(010) SrCaZn₄P₄ surface (C2/m, #12), 4.0-Å-thick slab by r2SCAN meta-GGA -> surface energy σ 0.75 J/m2
(010) MoSi₂C₃ surface (Imm2, #44), 4.8-Å-thick slab by DFT (PBE) (remark: doubtful: it includes the strain energy of another functional's geometry) -> surface energy σ 1.60 J/m2
Ir4ZnAlB4 (C2/m), (110) surface, 5.7 Å film by DFT (PBEsol) -> surface energy σ 2.58 J/m2
(112̄0) LaY surface (R3m, #160), 7.4-Å-thick slab by DFT (PBEsol) (remark: doubtful: it includes the strain energy of another functional's geometry) -> surface energy σ 1.16 J/m2
(112̄0) MoP surface (P6₃/mmc, #194), 6.4-Å-thick slab by r2SCAN meta-GGA (remark: doubtful: it includes the strain energy of another functional's geometry) -> surface energy σ 2.21 J/m2
(112̄0) MgIn₂N₂ surface (R3̄m, #166), 6.7-Å-thick slab by DFT (PBE) -> surface energy σ 0.99 J/m2
(112̄0) InGaAs₂ surface (P3m1, #156), 6.3-Å-thick slab by r2SCAN meta-GGA (remark: doubtful: it includes the strain energy of another functional's geometry) -> surface energy σ 0.56 J/m2
(001) Cu2Sb-type MnAlGe surface (P4/nmm, #129), 5.8-Å-thick slab by PET-OMat-S (machine-learned potential) -> surface energy σ 1.09 J/m2